Simulation summary

A nanosheet of ZrSn2Se5S was studied in GGA-PBE, where its ionization potential equals 5.86 eV.
Within r²SCAN, a (100) slab of ordered Ga0.8Al0.2P (space group No. 119) (3.9 Å film) is found to have an ionization potential of 5.91 eV.
Within r²SCAN, a (100) slab of alpha-cristobalite silica (7.6 Å film) is found to have an ionization potential of 8.28 eV. As measured, SiO2 (amorphous) has an ionisation energy of 9.4 eV.
Within GGA-PBEsol, a (100) slab of ordered Hf0.5Ti0.5O2 (space group No. 12) (15.1 Å film) is found to have an ionization potential of 5.99 eV.
Within PBE+D3(BJ), the (010) surface of MgGeP2 (space group Pna21) (16.3 Å film) is found to have an ionization potential of 5.24 eV.
A (11-20) slab of ordered GaP0.5Sb0.5 (space group No. 156) (6.1 Å film) was studied in GGA-PBEsol, where its ionization potential equals 5.03 eV.
A (010) slab of BaSeS (space group No. 9) (4.9 Å film) was studied in GGA-PBE, where its ionization potential equals 5.25 eV.
A sheet of TiSn2S6 was studied in HSE, where its ionization potential equals 6.94 eV.
A (11-20)-cut slab of magnesium selenide (MgSe) (about 8 Å thick, with S for the outermost Se) was studied in r²SCAN, where its ionization potential equals 6.61 eV.
A (100) slab of strontium chloride (SrCl2) (space group No. 58) (16.5 Å film) was studied in BLYP, where its ionization potential equals 7.28 eV.
Within GGA-PBEsol, the (11-20) surface of SnGe (space group P3m1) (8.6 Å film, hydrogen-capped) is found to have an ionization potential of 4.46 eV.
The (11-20) surface of GeSnSSe (space group R3m) (6.0 Å film) was studied in GGA-PBEsol, where its ionization potential equals 4.47 eV.
A nanosheet of GeSb2Se2Te2 was studied in GGA-PBE (remark: doubtful), where its ionization potential equals 5.83 eV.
Within r²SCAN, a (11-20) slab of InGaSe3 (space group No. 161) (10.2 Å film) is found to have an ionization potential of 6.17 eV.
A (001) slab of periclase (magnesium oxide) (12.6 Å film) was studied in rSCAN, where its ionization potential equals 5.54 eV. Experimentally, MgO (Fm-3m) has an ionisation energy of 9.1 eV (UPS).
Within GGA-PBE, a (11-20) slab of ordered In0.5Ga0.5P (space group No. 156) (8.1 Å film) is found to have an ionization potential of 5.43 eV.
Within HSE, a (100) slab of matlockite (PbFCl) (6.1 Å film) is found to have an ionization potential of 6.88 eV.
A (100) slab of ordered CdS0.5Se0.5 (space group No. 31) (8.4 Å film) was studied in rVV10, where its ionization potential equals 5.93 eV.
Within SCAN, a (010) slab of ordered Hg0.4Zn0.6S0.8Se0.2 (space group No. 44) (4.0 Å film) is found to have an ionization potential of 5.55 eV.
A nanosheet of ordered SnS0.5Se1.5 (space group No. 7) (2 layers) was studied in LDA (remark: doubtful), where its ionization potential equals 6.21 eV.
Within r²SCAN, a (100) slab of BaMgSi (space group No. 129) (6.9 Å film) is found to have an ionization potential of 3.14 eV.
A (100) slab of Ga2AlAsSb2 (space group No. 44) (4.3 Å film) was studied in GGA-PBE, where its ionization potential equals 4.94 eV.
Within HSE06@PBE, a (100) slab of cesium strontium bromide (CsSrBr3) (space group No. 62) (8.4 Å film) is found to have an ionization potential of 7.40 eV.
The (001) surface of orthorhombic NaO4Cl (space group Cmcm) (7.1 Å film) was studied in GGA-PBEsol, where its ionization potential equals 7.65 eV.
A (11-20) slab of wurtzite mercury telluride (6.9 Å film) was studied in HSE, where its ionization potential equals 5.57 eV. In the lab, HgTe (F-43m) shows an ionisation energy of 5.5 eV (photoelectric threshold).
A sheet of HfSSe (space group P3m1) (4 layers) was studied in PBE+rVV10L, where its ionization potential equals 5.70 eV.
The (11-20) surface of Ca2SbCl (space group P3m1) (4.6 Å film) was studied in GGA-PBE, where its ionization potential equals 4.14 eV.
A (110)-cut slab of boron phosphide (BP) (about 10 Å thick, with As for the outermost P) was studied in WC, where its ionization potential equals 5.21 eV.
Within GGA-PBEsol, a (001) slab of rock-salt zinc oxide (17.1 Å film) is found to have an ionization potential of 5.16 eV. Experimentally, ZnO (P63mc) has an ionisation energy of 7.4 eV.
Within r²SCAN, the (110) surface of ScAlN2 (space group P4/mmm) (4.3 Å film) is found to have an ionization potential of 3.67 eV.
Within HSE06@PBE, a (010) slab of ordered Sn0.5Ge0.5O2 (space group No. 65) (9.8 Å film) is found to have an ionization potential of 8.51 eV.
Within r²SCAN, a (010) slab of ordered Al0.25Ga0.75N (space group No. 8) (4.7 Å film) is found to have an ionization potential of 5.76 eV.